With RPBE on r2SCAN geometries, we obtain for interstitial K (Kᵢ) in Ta₄N₅ (space group I4/m) (remark: not checked against measurements) a K defect formation energy (reference: elemental bulk K) of 4.66 eV.
Calculations on a Na-on-Rh substitution (Na_Rh) in RhSi (space group Pnma) (rich limits from the elemental reference phases or the onset of spontaneous vacancy formation, neglecting secondary compound phases) with r²SCAN (remark: not checked against measurements) yield a heat of solution of bulk sodium at the Rh-rich limit of 3.65 eV and a heat of solution of bulk sodium at the Si-rich limit of 1.96 eV.
With RPBE on r2SCAN geometries, we obtain for a Fe-on-Al substitution (Fe_Al) in NbAl₃ (space group I4/mmm) (lowest of the nonequivalent sites, elemental-reference or zero-vacancy-energy bounds for the rich limits, equilibrium with other compounds disregarded) (remark: not checked against measurements) a heat of solution of bulk iron at the Nb-rich limit of 0.57 eV and a heat of solution of bulk iron at the Al-rich limit of 1.12 eV.
With optB86b-vdW on r2SCAN geometries, we obtain for a Ge-on-Mo substitution (Ge_Mo) in Mo₂N (space group I4₁/amd) (remark: not checked against measurements; the host's order may not be its lowest; the perfect host can distort, which makes this less sure; may not be converged with the cell's size) a solution energy of Ge relative to bulk Ge and bulk Mo of 1.30 eV.
Calculations on phosphorus trapped by the aluminum vacancy in CoAl (space group Pm-3m) (P adjacent to 8 Co and 6 Al, including the cost of creating the vacancy, PH₃ as P source with H₂ as by-product, elemental reservoir for the removed Al) with RPBE on rescaled r2SCAN geometries (remark: not checked against measurements; run without spin, though r2SCAN would give the crystal moments) yield a heat of solution without zero-point correction of 1.06 eV and a heat of solution with the ZPE correction calculated in r2SCAN of 0.88 eV.
With r²SCAN, we obtain for oxygen trapped by the titanium vacancy in Ti₂CN (space group I4₁/amd) (O coordinated to 5 Ti, host C displaced off-site, vacancy formation energy included, O from H₂O releasing H₂, removed Ti referenced to elemental Ti) (remark: not checked against measurements) a heat of solution without zero-point correction of 4.67 eV and a zero-point-corrected energy of solution ΔE_sol of 4.44 eV.
With PBEsol on r2SCAN geometries, we obtain for a Ru-on-Al substitution (Ru_Al) in AuAl₂ (space group Fm-3m) (remark: not checked against measurements) a solution energy of Ru relative to bulk Ru and bulk Al of 2.25 eV.
Calculations on an Ag-on-Al substitution (Ag_Al) in Ru₂Al₃ (space group I4/mmm) (lowest of the nonequivalent sites, elemental-reference or zero-vacancy-energy bounds for the rich limits, equilibrium with other compounds disregarded) with PBEsol on r2SCAN geometries (remark: not checked against measurements) yield a heat of solution of bulk silver at the Ru-rich limit of 1.33 eV and a heat of solution of bulk silver at the Al-rich limit of 2.44 eV.
With PBEsol on r2SCAN geometries, we obtain for an extra Bi atom in amorphous Ru37Ta37N26 (relaxed from the largest voids, mean over sites) (remark: not checked against measurements; a learned potential made the glass) a formation energy in the Bi-rich limit (bulk Bi reference) of 2.23 eV.
Calculations on one Ne atom in vitreous ZnSnO₃ (site of lowest insertion energy in one supercell, nearest atom of the unperturbed glass 2.44 Å from its center, tightest contact Ne–O 2.53 Å) with r2SCAN on r2SCAN+rVV10 geometries (remark: not checked against measurements; a learned potential made the glass; the energy may include a settling of the glass) yield a solution energy (relative to the free gas, negative if bound) of 0.41 eV.
With r2SCAN+rVV10, we obtain for one NO molecule in organosilicate glass (SiCOH) with CH3/Si = 1 (Si₂₂C₂₂O₃₃H₆₆ model) (site of lowest insertion energy in one supercell, nearest atom of the unperturbed glass 2.64 Å from its center, tightest contact N–H 2.49 Å) (remark: not checked against measurements; the glass is a bond-switching model; the search can miss sites where the gas takes an electron or reacts) a solution energy (relative to the free gas, negative if bound) of -0.27 eV and a zero-point energy (ZPE) contribution to the energy of solution of 0.02 eV.
Calculations on a Ni-on-C substitution (Ni_C) in HfC (space group Fm-3m) with RPBE on r2SCAN geometries (remark: not checked against measurements) yield a dissolution energy of Ni with bulk Ni and diamond as reference states of 3.28 eV.
With r2SCAN+rVV10 on rescaled r2SCAN geometries, we obtain for phosphorus trapped by the titanium vacancy in TiSi (space group Pnma) (P with 2 Si and 6 Ti neighbors, one Si having left its site to become an antisite on the Ti sublattice, including vacancy formation, P and Ti chemical potentials from gaseous P2 and pure Ti) (remark: not checked against measurements) a heat of solution without zero-point correction of 2.52 eV and a heat of solution with the ZPE correction calculated in r2SCAN of 2.55 eV.
With PBEsol on rescaled r2SCAN geometries, we obtain for H trapped at a vacancy of W in WSi2 (space group I4/mmm) (H next to 1 Si, including the vacancy's formation, H taken from H2 gas, removed W referred to the pure element) (remark: not checked against measurements; vacancy energies converge slowly with the cell's size in this crystal) a heat of solution without zero-point correction of 3.72 eV and a heat of solution with the ZPE correction calculated in r2SCAN of 3.77 eV.
With r²SCAN, we obtain for a Ti-on-Mo substitution (Ti_Mo) in MoC (space group P-6m2) (rich limits from the elemental reference phases or the onset of spontaneous vacancy formation, neglecting secondary compound phases) (remark: not checked against measurements) a heat of solution of bulk titanium at the Mo-rich limit of -0.03 eV and a heat of solution of bulk titanium at the C-rich limit of -0.46 eV.
With PBEsol on r2SCAN geometries, we obtain for Mo on Al's site in RhAl (space group Pm-3m) (rich limits set by the pure elements or spontaneous vacancies, ignoring other compounds) (remark: not checked against measurements) a heat of solution of bulk molybdenum at the Rh-rich limit of 1.52 eV and a heat of solution of bulk molybdenum at the Al-rich limit of 3.45 eV.
With RPBE on r2SCAN geometries, we obtain for Be on Al's site in Ni2Al3 (space group P-3m1) (the lowest of the inequivalent sites, rich limits set by the pure elements or spontaneous vacancies, ignoring other compounds) (remark: not checked against measurements) a heat of solution of bulk beryllium at the Ni-rich limit of -0.10 eV and a heat of solution of bulk beryllium at the Al-rich limit of 0.89 eV.
Calculations on an extra Sc atom in hydrogenated amorphous silicon nitride (SiN:H) with 20% H (charge +3, Fermi level at mid-gap, mean over cells' lowest sites) with DD-PBE0 on r2SCAN geometries (remark: not checked against measurements; the glass is a bond-switching model) yield a solution energy relative to an isolated Sc atom of -3.20 eV.
With optB86b-vdW on r2SCAN geometries, we obtain for Bi on Si's site in IrSi (space group Pnma) (remark: not checked against measurements) a solution energy of Bi relative to bulk Bi and bulk Si of 2.68 eV.
Calculations on interstitially incorporated Sr in amorphous AlN (charge state +2, EF at midgap, averaged over the lowest-energy site of each cell) with r²SCAN (remark: not checked against measurements; a learned potential made the glass; the glass settled further in some cells) yield a formation energy in the Sr-rich limit (bulk Sr reference) of 0.23 eV and a solution energy relative to an isolated Sr atom of -1.60 eV.
Calculations on an added nickel atom in densified amorphous SiO₂ (charge state +1, EF at midgap, averaged over the lowest-energy site of each cell) with r2SCAN+rVV10 on r2SCAN geometries (remark: not checked against measurements; the glass is a bond-switching model) yield a formation energy in the Ni-rich limit (bulk Ni reference) of 2.31 eV and a solution energy relative to an isolated Ni atom of -2.54 eV.
Calculations on interstitially incorporated Sb in amorphous Ti₄₇N₃₃O₂₀ (initial guess: largest voids, structure relaxed, mean across sites) with PBEsol on r2SCAN geometries (remark: not checked against measurements; a learned potential made the glass; the glass settled further at some sites) yield a formation energy in the Sb-rich limit (bulk Sb reference) of 0.31 eV.
Calculations on one H2O molecule in amorphous In2O3 (at one cell's lowest site, centred 1.82 Å from the nearest atom of the undisturbed glass, closest contact H to O 1.30 Å) with r2SCAN on r2SCAN+rVV10 geometries (remark: not checked against measurements; a learned potential made the glass; for the intact gas, which may also react with the glass; a lower site may be missing) yield a solution energy (relative to the free gas, negative if bound) of 0.23 eV.
Calculations on interstitial Re in Ta2C (space group P-3m1) with PBEsol on r2SCAN geometries (remark: not checked against measurements) yield a Re defect formation energy (reference: elemental bulk Re) of 7.12 eV.